{"formula": "a-InGaZnO₄ model prepared by cooling at 3 K/ps", "case": "Zn atom (bonded to 4 O; 3.89 Å from the defect) at an O vacancy (charge 0; the missing O was bonded to 2 In and 1 Zn; nearest metals Zn at 1.6 Å, In at 1.9 Å, In at 1.9 Å, Ga at 3.3 Å and Zn at 3.6 Å)", "xc": "HSE06 on r²SCAN geometries", "remark": "such values missed their lab check; a learned potential made the glass", "C_Q (e²qQ/h) of ⁶⁷Zn [MHz]": -21.6}